First-principles data

crystal; case; method; remark; film energy relative to the polar orthorhombic phase (Pca2_1) film [meV per formula unit]
antipolar HfO2, orthorhombic, SG 61 (Pbca); film constrained in plane to the (011) net of the polar phase, biaxially strained by -3%, in its own energetically favored orientation; DFT-PBEsol; not checked against measurements; -20.4